Calculated properties

Task: estimate the B3LYP-D4/C-PCM with 12 explicit outer waters result for the aqueous [Bi(C6H4O2)(H2O)3]⁺ ion (roughly square pyramidal, singlet, ligand bound by 2 phenolic O; ligand, in any protonation state: catecholate).
Answer: mean bond length from Bi to the ligand's phenolic O 2.226 Å, ⟨r(Bi–OH2)⟩ 2.444 Å, number of hydrogen bonds accepted from the solute by outer-shell water molecules 6 and n_HB accepted from outer-shell waters 5